First-principles data

compound & space group & system & theory & remark & density of states within about 0.2 eV of the Fermi level [states/eV per atom] \\
\hline
(010) Cu$_5$Sb surface & C2/m & 3.7 Å thick film & DFT-r2SCAN & doubtful & 0.296 \\